Simulation summary

compound & case & method & remark & r$_{min}$(Co-Co) within the cluster [Å] & minimum distance to surface H atoms [Å] & q$_{B}$(cluster) [e] & Hirshfeld net spin population N↑ − N↓ of the cluster [μ_B] & cluster/support interaction energy with the isolated cluster kept at its adsorbed geometry (positive for attraction) [eV] \\
\hline
a 5-atom Co cluster on α-cristobalite SiO2(101) with 2.4 OSiMe3 and 2.4 OH per nm² & lowest heaped or upright form & r2SCAN+rVV10 & may include a change of the surface itself; an atom lies within the surface & 2.25 & 1.86 & 0.23 & 10.8 & 1.87 \\